Formula & Case & Theory & Average distance from each atom to its closest neighbor [Å] & Geometric thickness (center to center of the outermost atoms) [Å] & Substituent–host nearest-neighbor distance in the film [Å] \\
\hline
RhRu & (10$\bar{1}$1) slab, about 9 Å thick ({20-21} on the underlying hexagonal axes), with Ni for the outermost Rh & DFT (PBEsol) & 2.512 & 8.281 & 2.436 \\